DFT results

Crystal; Case; Functional; Remark; Result
a-InGaZnO4 at a low density of 5.24 g/cm³; "O atom (bonded to 2 In, 1 Ga and 1 Zn; 2.67 Å from the defect) at an O vacancy holding one H (charge -1; as H on metal; the missing O was bonded to 1 In, 1 Ga and 1 Zn; nearest metals Ga at 1.8 Å, Zn at 2.1 Å, In at 2.3 Å, Zn at 2.9 Å and Zn at 3.2 Å)"; r2SCAN; "such values missed their lab check; a learned potential made the glass; it may ionize in a larger cell; metals trap two of the electrons, and in HSE06 such forms are almost never as stable as charge +1"; "quadrupole coupling C_Q of ¹⁷O 4.02 MHz; field-gradient asymmetry η 0.58"
amorphous mixed oxide of indium, gallium and zinc in the atomic proportions 10:1:1; "O atom (neighbours Ga at 1.88 Å (which has 4 O), In at 2.14 Å (5 O), In at 2.19 Å (6 O), In at 2.28 Å (5 O); 2.76 Å from the defect) at interstitial H (charge -1; as H on metal; nearest metals In at 1.8 Å, In at 2.1 Å, In at 2.9 Å, In at 2.9 Å and In at 3.2 Å)"; HSE06 on r2SCAN geometries; "such values missed their lab check; a learned potential made the glass; usually not the lowest form at this charge"; "quadrupole coupling C_Q of ¹⁷O 2.63 MHz; field-gradient asymmetry η 0.83"
amorphous mixed oxide of indium, gallium and zinc in the atomic proportions 2:1:3; "O atom (bonded to 1 In and 3 Zn; 3.51 Å from the defect) at an O vacancy (charge +2; the missing O was bonded to 2 In, 1 Ga and 1 Zn; nearest metals In at 2.2 Å, Ga at 2.3 Å, In at 2.3 Å, Zn at 2.9 Å and Zn at 3.4 Å)"; r2SCAN; "such values missed their lab check; a learned potential made the glass; includes a lasting rearrangement of the glass"; "quadrupole coupling C_Q of ¹⁷O -1.79 MHz; field-gradient asymmetry η 0.35"
amorphous In-Ga-Zn oxide (In:Ga:Zn = 2:1:2); "O atom (bonded to 2 Ga and 1 Zn; to 1 In and 2 Ga without the defect; 2.82 Å from the defect) at an O vacancy (charge 0; the missing O was bonded to 1 In and 2 Ga; nearest metals Ga at 1.2 Å, In at 1.9 Å, Ga at 2.1 Å, Ga at 3.3 Å and Zn at 3.4 Å)"; LAK on r2SCAN geometries; "such values missed their lab check; a learned potential made the glass; it may ionize in a larger cell"; quadrupole coupling C_Q of ¹⁷O 2.93 MHz
amorphous In-Ga-Zn oxide (In:Ga:Zn = 1:3:6); "O atom (bonded to 4 Zn; 3.30 Å from the defect) at an O vacancy holding one H (charge -1; as H on metal; the missing O was bonded to 1 Ga and 3 Zn; nearest metals Ga at 1.8 Å, Zn at 1.9 Å, Zn at 2.2 Å, Zn at 2.6 Å and Zn at 3.3 Å)"; HSE06 on r2SCAN geometries; "such values missed their lab check; a learned potential made the glass; metals trap two of the electrons, and in HSE06 such forms are almost never as stable as charge +1"; quadrupole coupling C_Q of ¹⁷O -1.48 MHz
amorphous Ga2O3 (a-Ga2O3); "O atom (bonded to 3 Ga; 3.73 Å from the defect) at interstitial H (charge -1; as H on metal; nearest metals Ga at 1.6 Å, Ga at 1.9 Å, Ga at 2.8 Å, Ga at 2.9 Å and Ga at 2.9 Å)"; LAK on r2SCAN geometries; "such values missed their lab check; a learned potential made the glass; usually not the lowest form at this charge"; quadrupole coupling C_Q of ¹⁷O 5.02 MHz
amorphous mixed oxide of indium, gallium and zinc in the atomic proportions 3:1:2; O atom (bonded to 2 In and 2 Zn at 2.01 to 2.28 Å), sample 7, generated by quenching, no defect introduced; LAK on r2SCAN geometries; "such values missed their lab check; a learned potential made the glass"; quadrupole coupling C_Q of ¹⁷O -1.50 MHz
amorphous mixed oxide of indium, gallium and zinc in the atomic proportions 4:1:1; "O atom (bonded to 4 In and 1 Zn; 3.77 Å from the defect) at interstitial H (charge +1; as a hydroxyl; nearest metals In at 2.7 Å, Ga at 2.7 Å, In at 2.7 Å, In at 2.8 Å and In at 2.9 Å)"; HSE06 on r2SCAN geometries; "such values missed their lab check; a learned potential made the glass"; quadrupole coupling C_Q of ¹⁷O 0.88 MHz